Simulation summary

formula; symmetry; system; method; remark; result
Al2 As1 Ga2 P2 Sb1; Cm; (100) biaxial strain, ε = -1%; HSE06@PBE; -; calculated Eg (direct) 1.309 eV
SnSiO4; P21/c; +1.2% biaxial strain in the (001) plane; DFT (r2SCAN); -; "cell parameter a 5.332 Å; cell length b 4.592 Å; c 5.266 Å; theoretical density 5.863 g/cm³; mean distance to the closest neighbouring atom 1.820 Å; smallest first-neighbour distance of oxygen 1.747 Å"
Se4 Sn1 Ta1; P2/m; -; PBE+D3(BJ); -; "theoretical density 7.037 g/cm³; mean distance to the closest neighbouring atom 2.620 Å; cell parameter a 5.899 Å; cell length b 3.634 Å; c 6.778 Å; conventional unit-cell parameter β 91.26 deg"
F4 Fe1 Mn1; Cmmm; -; PET-OMat-S (machine-learned potential); -; bulk modulus 86 GPa
LaScTa2O8; Cm; +1.5% biaxial strain in the (001) plane; DFT-PBEsol; -; "E(ε) − E(0) 4.377 meV/atom; ⟨σ∥⟩ (tension positive) 3.467 GPa"
As1 Cd1 Cl1 Hg1; P3m1; -; PBE+D3(BJ); -; calculated energy band gap 0.00 eV
Ge1 Mo1 Pd1; P4/nmm; constrained to the IrPdGe lattice; DFT-PBE; -; "mean distance to the closest neighbouring atom 2.547 Å; average of the 12 shortest interatomic distances from the Mo site 2.751 Å"
Li2 Nb1 O6 Ta1; C2; [001] axis strained uniaxially by +2%; DFT-PBEsol; -; "cell parameter a 5.047 Å; cell length b 9.588 Å; c 5.144 Å; theoretical density 5.242 g/cm³; mean distance to the closest neighbouring atom 1.977 Å; smallest first-neighbour distance of oxygen 1.952 Å"
As1 Ga1 In3 Sb3; Pmm2; -; DFT-PBE; -; enthalpy of formation -0.14 eV atom⁻¹
Ru2Ir2Cu3Al7; P4mm; -; DFT-PBE; -; atomic volume 13.5 Å^3/atom
Ge1 Hf2 O8 Si1; I-4; -; DFT-PBE; doubtful; hole effective mass mh* harmonically averaged over directions 1.436 mₑ
I2 K4 O1; I4/mmm; (100) biaxial strain, ε = +2%; DFT-PBE; doubtful: the differences between the cells may be largely numerical noise or rounding; hole effective mass mh* harmonically averaged over directions 1.728 mₑ
Cd2 Se1 Te1; P3m1; +3% biaxial strain in (0001), no Poisson relaxation; DFT-PBEsol; without LO-TO splitting; highest optical phonon frequency at Γ 163 cm-1
ZrNbAu2; Amm2; -; DFT-PBE; -; atomic volume 18.8 Å^3/atom
Mo2 N5 Si2 V1; R3m; [0001] axis strained uniaxially by +0.75%; PET-OMAD-S (machine-learned potential); -; "E(ε) − E(0) 0.660 meV/atom; tension-positive uniaxial stress 3.307 GPa"
Cs1 Ge1; Cmcm; -; TPSS; doubtful; mean Fermi speed 2.643 10⁵ m/s